DFT results

- boron nitride (BN) [F4̄3m], interstitial Zn atom, electrically neutral: HSE06 (remark: from a small supercell, whose images affect the defect strongly) on-site IFC of Zn (softest axis) 25.4 eV/Å², on-site IFC of Zn (intermediate axis) 32.1 eV/Å², Zn self-force constant along the stiffest principal axis 35.0 eV/Å²